Calculated properties

r2SCAN+rVV10 gives a loss peak (mostly the O-H stretch of weakly hydrogen-bonded OH bonded to Si; the higher in wavenumber of 2 such) in the infrared difference spectrum (after less before, reacting groups only, field normal to the surface, 20 cm-1 line width) of the step O-H* + Ru(EtCp)(dmpd) → O-Ru(dmpd)* + EtCpH (dmpd = 2,4-dimethylpentadienyl) on low-cristobalite SiO<sub>2</sub>(101) (single-silanol coverage: 4.9 nm⁻²) (slab model with a cell area of 1.6 nm²) (remark: such values missed their lab check in r2SCAN+rVV10; the product may have lower forms) a harmonic vibrational frequency of 3773 1/cm.